crystal	system	theory	remark	charge state stable for all Fermi levels in the Ge band gap [e]
Ge_2O≡Ge• dangling bond with added OH, near the Al2O3/Ge(001) interface	0.2 Å into the Ge from interface 2, the lower (001) face of Ge against Al2O3	DFT-r2SCAN	one site in one model; shallow levels aren't counted; a lower structure may be missing; the passivant also bonds to other atoms	0.00
a Ge vacancy near the interface of GeO2 on Ge(001)	8.4 Å into the Ge from interface 2, at a site bonded to 4 Ge	DFT-r2SCAN	one site in one model; shallow levels aren't counted	-2
Cl-decorated •Ge≡Ge_3 center in the near-interface region of a SiO2/Ge(001) stack	1.0 Å into the Ge from interface 2	DFT-r2SCAN	one site in one model; shallow levels aren't counted; a lower structure may be missing	0.00
vacant O site near the junction of HfO2 with the (001) surface of Ge	3.4 Å into the amorphous HfO2 from interface 1, the upper (001) face of Ge against HfO2, at a site bonded to 3 Hf	DFT-r2SCAN	one site in one model; shallow levels aren't counted; a lower structure may be missing	2